[r2SCAN shifted to the HSE06 gap] Li2B12H12 in P2_1/c, monoclinic: refractive index at long wavelengths = 1.79, electronic permittivity = 3.20, refractive index at 589 nm = 1.82, birefringence at long wavelengths = 0.018, birefringence at 589 nm = 0.019, Abbe number = 43
[r2SCAN+rVV10 shifted to the HSE06 gap] InI2Br in P-1, triclinic: refractive index at long wavelengths = 2.21, electronic permittivity = 4.89, refractive index at 589 nm = 2.35, birefringence at long wavelengths = 0.065, birefringence at 589 nm = 0.075, onset of direct absorption at 1 per μm = 2.99 eV
[r2SCAN shifted to the HSE06 gap + SOC] Rb3TaPoSe3 in R3m: refractive index at long wavelengths = 2.18, electronic permittivity = 4.76, refractive index at 589 nm = 2.43, birefringence at long wavelengths = 0.061, birefringence at 589 nm = 0.157, onset of direct absorption at 1 per μm = 2.35 eV
[r2SCAN+rVV10 shifted to the HSE06 gap] CuGaSnSe4 in I-4: refractive index at long wavelengths = 2.92, electronic permittivity = 8.51, refractive index at 589 nm = 3.44, birefringence at long wavelengths = 0.036, birefringence at 589 nm = 0.017, onset of direct absorption at 1 per μm = 1.43 eV
[r2SCAN+rVV10 shifted to the HSE06 gap] CsAg2CuS2 in C2/m: refractive index at long wavelengths = 2.19, electronic permittivity = 4.82, refractive index at 589 nm = 2.34, birefringence at long wavelengths = 0.165, birefringence at 589 nm = 0.259, Abbe number = 9.5
[r2SCAN+rVV10 shifted to the HSE06 gap] C10H8N4O2 in P-1, triclinic: refractive index at long wavelengths = 1.89, electronic permittivity = 3.57, refractive index at 589 nm = 2.03, birefringence at long wavelengths = 0.476, birefringence at 589 nm = 0.707, onset of direct absorption at 1 per μm = 2.92 eV
[r2SCAN+rVV10 shifted to the HSE06 gap] C16H11Cl3O5 in P-1: refractive index at long wavelengths = 1.93, electronic permittivity = 3.74, refractive index at 589 nm = 2.21, birefringence at long wavelengths = 0.570, birefringence at 589 nm = 1.062, onset of direct absorption at 1 per μm = 2.38 eV
[r2SCAN shifted to the HSE06 gap] KNpF5 in C2/c, monoclinic: refractive index at long wavelengths = 1.40, electronic permittivity = 1.95, refractive index at 589 nm = 1.40, birefringence at long wavelengths = 0.045, birefringence at 589 nm = 0.047, Abbe number = 72
[r2SCAN+rVV10 shifted to the HSE06 gap] RbHg2AlSe4 in I222, orthorhombic: refractive index at long wavelengths = 2.41, electronic permittivity = 5.81, refractive index at 589 nm = 2.61, birefringence at long wavelengths = 0.451, birefringence at 589 nm = 0.550, onset of direct absorption at 1 per μm = 2.64 eV
[r2SCAN+U shifted to the HSE06 gap] BaMnO2Br in Cmcm, orthorhombic: refractive index at long wavelengths = 1.83, electronic permittivity = 3.36, refractive index at 589 nm = 1.87, birefringence at long wavelengths = 0.164, birefringence at 589 nm = 0.181, Abbe number = 33
[r2SCAN+U shifted to the HSE06 gap] Cs4UBr7 in C2/m: refractive index at long wavelengths = 1.68, electronic permittivity = 2.84, refractive index at 589 nm = 1.73, birefringence at long wavelengths = 0.009, birefringence at 589 nm = 0.015, Abbe number = 13
[r2SCAN+rVV10 shifted to the HSE06 gap] KIn5Br6 in C2/m: refractive index at long wavelengths = 2.30, electronic permittivity = 5.30, refractive index at 589 nm = 2.61, birefringence at long wavelengths = 0.010, birefringence at 589 nm = 0.028, onset of direct absorption at 1 per μm = 2.19 eV
[r2SCAN+U shifted to the HSE06 gap] NiSnF4 in P-1, triclinic: refractive index at long wavelengths = 1.79, electronic permittivity = 3.19, refractive index at 589 nm = 1.83, birefringence at long wavelengths = 0.089, birefringence at 589 nm = 0.112, Abbe number = 25
[r2SCAN shifted to the HSE06 gap] Y2VO4(AsO4) in I-4m2, tetragonal: refractive index at long wavelengths = 1.91, electronic permittivity = 3.64, refractive index at 589 nm = 1.94, birefringence at long wavelengths = 0.137, birefringence at 589 nm = 0.147, Abbe number = 36
[r2SCAN shifted to the HSE06 gap] Rb2KVH6 in Fm-3m, cubic: refractive index at long wavelengths = 1.65, electronic permittivity = 2.71, refractive index at 589 nm = 1.67, Abbe number = 30, onset of direct absorption at 1 per μm = 3.18 eV, calculated onset above band gap = 0.02 eV
[r2SCAN+rVV10 shifted to the HSE06 gap] CsTlI2 in P4/mmm: refractive index at long wavelengths = 2.14, electronic permittivity = 4.59, refractive index at 589 nm = 2.25, birefringence at long wavelengths = 0.011, birefringence at 589 nm = 0.013, Abbe number = 15
[r2SCAN+rVV10 shifted to the HSE06 gap] K2UGeTe4 in P2/m, monoclinic: refractive index at long wavelengths = 2.78, electronic permittivity = 7.74, refractive index at 589 nm = 3.34, birefringence at long wavelengths = 0.410, birefringence at 589 nm = 1.023, onset of direct absorption at 1 per μm = 1.94 eV
[r2SCAN+U shifted to the HSE06 gap] Li2NiCl4 in Cmmm: refractive index at long wavelengths = 1.77, electronic permittivity = 3.15, refractive index at 589 nm = 1.80, birefringence at long wavelengths = 0.030, birefringence at 589 nm = 0.034, Abbe number = 39
[r2SCAN shifted to the HSE06 gap] SrPbGa4O8 in Imm2, orthorhombic: refractive index at long wavelengths = 1.89, electronic permittivity = 3.56, refractive index at 589 nm = 1.93, birefringence at long wavelengths = 0.025, birefringence at 589 nm = 0.035, Abbe number = 27
[r2SCAN shifted to the HSE06 gap] PaCu5 in F-43m, cubic: refractive index at long wavelengths = 5.95, electronic permittivity = 35.4, refractive index at 589 nm = 4.23, onset of direct absorption at 1 per μm = 0.82 eV, calculated onset above band gap = 0.46 eV, onset of direct absorption at 10 per μm = 0.99 eV
[r2SCAN shifted to the HSE06 gap + SOC] RbPbScCl6 in P-31c: refractive index at long wavelengths = 1.77, electronic permittivity = 3.14, refractive index at 589 nm = 1.82, birefringence at long wavelengths = 0.068, birefringence at 589 nm = 0.080, Abbe number = 24
[r2SCAN+U shifted to the HSE06 gap] Ba3Fe2Ga2Al2O12 in P2_1, monoclinic: refractive index at long wavelengths = 1.76, electronic permittivity = 3.11, refractive index at 589 nm = 1.79, birefringence at long wavelengths = 0.018, birefringence at 589 nm = 0.018, Abbe number = 36
[r2SCAN shifted to the HSE06 gap] LiPbF3 in R3c: refractive index at long wavelengths = 1.79, electronic permittivity = 3.20, refractive index at 589 nm = 1.82, birefringence at long wavelengths = 0.001, birefringence at 589 nm = 0.001, Abbe number = 38
[r2SCAN+U shifted to the HSE06 gap] Na4CrO4 in P-1, triclinic: refractive index at long wavelengths = 1.70, electronic permittivity = 2.87, refractive index at 589 nm = 1.74, birefringence at long wavelengths = 0.040, birefringence at 589 nm = 0.046, Abbe number = 22